Computed values

Mo₃W₂S₄Se₆ (space group Cm, no. 8) by rev-vdW-DF2 (remark: doubtful) => electron effective mass 0.68 m₀
Tl₂TeCl₂Br₄ (space group C2/m, no. 12), substitutional cadmium impurity at the thallium site (CdTl), 1 in every 8 substituted by MS1 (remark: doubtful: it includes the strain energy of another functional's geometry) => substitution energy 1.30 eV
MgScPd6 (space group P4/mmm) by r2SCAN+SOC => density of electronic states g(E) within roughly 0.4 eV on either side of the Fermi level 0.788 states/eV per atom
In₃Ir₂ (space group P3̄m1, no. 164), (0001) facet, d_slab = 11.0 Å by DFT-LDA => work function 4.49 eV
Pd₃Ta (space group Pmmn, no. 59), (1 0 0) facet, d_slab = 4.5 Å by HSE06 hybrid DFT => work function 5.09 eV
SnAuSb (space group P2₁3, no. 198) by DFT (PBEsol) => ν_H 0.369, longitudinal sound velocity v_l (polycrystalline) 3.390 km/s, shear sound speed (polycrystalline) 1.544 km/s, Debye temperature from elastic constants 178.7 K
TlHClBr (space group Cm), (010) surface, 15.0 Å film by HISS (remark: doubtful: it includes the strain energy of another functional's geometry) => γ_surf 0.05 J m-2
Zr₂ScP (space group Cmcm, no. 63), (0 0 1) facet, d_slab = 12.5 Å by HSE06 hybrid DFT => theoretical E_gap 0.00 eV
Ti₂Si₃ (space group Fmmm, no. 69), substitutional arsenic impurity at the silicon site (AsSi) (site 1 of 2), 1 in every 18 substituted by DFT (PBEsol) => substitution energy 0.09 eV
Al₄InCo₅ (space group P4/mmm, no. 123), (1 1 0) facet, d_slab = 8.0 Å by HSE06 hybrid DFT (remark: doubtful: it includes the strain energy of another functional's geometry) => γ_surf 2.22 J m-2
InSc₃N₄ (space group Cmmm, no. 65), substitutional titanium impurity at the scandium site (TiSc) (site 3 of 3), 1 in every 12 substituted by r2SCAN+D3(BJ)-ATM => substitution energy 1.06 eV
Cu₂Pt₃ (space group P3̄m1, no. 164), substitutional lithium impurity at the copper site (LiCu), 1 in every 14 substituted by DFT (PBEsol) => substitution energy -0.88 eV
CrTaB₄ (space group P6/mmm, no. 191), substitutional titanium impurity at the chromium site (TiCr), 1 in every 4 substituted by DFT (PBEsol) => density of electronic states g(E) within roughly 0.4 eV on either side of the Fermi level 0.379 states/eV per atom, electron spin polarization in an energy window around E_F 19.61 %, net magnetic moment of the simulation cell (spin only) 4.717 μ_B, maximum local spin moment 1.520 μ_B
Al₇AgLa₂ (space group P4mm, no. 99), neutral aluminum-site vacancy (VAl) (site 4 of 5), 40-atom cell, μ_i = μ_i(pure element) by SCAN+rVV10 (remark: doubtful: it includes the strain energy of another functional's geometry) => E_form 1.22 eV
Mo2V2S3Te5 (space group P3m1), neutral Mo vacancy (site 1 of 2), 36-atom cell, from the pure elements by HSE06 hybrid DFT (remark: doubtful: it includes the strain energy of another functional's geometry) => E_form 4.10 eV
Pd₂V₃ (space group I4/mmm, no. 139), substitutional titanium impurity at the vanadium site (Ti_{V}) (13-fold site), 1 in every 15 substituted by r2SCAN+SOC (remark: doubtful: it includes the strain energy of another functional's geometry) => substitution energy -0.44 eV
PdScP (space group P31m, no. 157), substitutional silver impurity at the palladium site (AgPd), 1 in every 9 substituted by r2SCAN+SOC (remark: doubtful: it includes the strain energy of another functional's geometry) => substitution energy 1.50 eV
PbSnS2 (space group P-1), Ga substituting for Sn, 1 in 8 by AM05 (remark: doubtful: it includes the strain energy of another functional's geometry) => substitution energy 0.45 eV
ZrAu3 (space group Pmmn), (100) surface, 4.8 Å film by DFT (PBEsol) => work function 4.65 eV
Pd₂Si (space group P31m, no. 157), substitutional lithium impurity at the silicon site (LiSi) (site 2 of 2), 1 in every 9 substituted by r2SCAN meta-GGA => density of electronic states g(E) within roughly 0.4 eV on either side of the Fermi level 0.301 states/eV per atom
PdV₅ (space group C2/m, no. 12), substitutional chromium impurity at the vanadium site (Cr_{V}) (site 2 of 3), 1 in every 20 substituted by r2SCAN meta-GGA => substitution energy 0.59 eV
Rh₂MnZr (space group Fm3̄m, no. 225), (1 1 0) facet, d_slab = 4.4 Å by HSE06 hybrid DFT => work function 3.97 eV
FeCoScSi₂ (space group I4̄m2, no. 119), substitutional osmium impurity at the iron site (OsFe), 1 in every 5 substituted by HSE06 hybrid DFT (remark: doubtful: it includes the strain energy of another functional's geometry) => substitution energy -1.30 eV
CrB-type YGe (space group Cmcm), (100) surface, 4.2 Å film by r2SCAN+rVV10 => work function 3.85 eV
VLiO₂ (space group I4₁/amd, no. 141) by PBEsol+DMFT => largest local d moment surviving at long times in the paramagnet 1.630 μ_B, instantaneous d-shell moment (maximum over sites) 2.067 μ_B
HfCu₂Tl₂Se₄ (space group C2/m, no. 12), (0 1 0) facet, d_slab = 7.7 Å by DFT (PBEsol) => γ_surf 0.42 J m-2
HfNb2C3 (space group P-3m1), (10-10) surface, 8.3 Å film by MS-PBEl (remark: doubtful: it includes the strain energy of another functional's geometry) => γ_surf 3.50 J m-2
Ga6Al2As3Sb5 (space group Pm), neutral Sb-on-Al antisite (next to 3 As and 1 Sb), 32-atom cell by HSE06 hybrid DFT => theoretical HOMO-LUMO gap 0.140 eV
ZrBaO₃ (space group I4/mcm, no. 140), substitutional carbon impurity at the oxygen site (CO) (6-fold site), C doping level: 16.7% by r2SCAN meta-GGA (remark: doubtful) => maximum local spin moment 1.236 μ_B
Al₄ScY₃ (space group P4/mmm, no. 123), (1 1 0) facet, d_slab = 9.9 Å by AM05 (remark: doubtful: it includes the strain energy of another functional's geometry) => γ_surf 1.32 J m-2
AlMg₄Ca₅ (space group P4/mmm, no. 123), (1 0 1) facet, d_slab = 7.6 Å by r2SCAN meta-GGA => work function 2.92 eV
C15 Co₂Ti by vdW-DF2 => density of electronic states g(E) within roughly 0.4 eV on either side of the Fermi level 1.393 states/eV per atom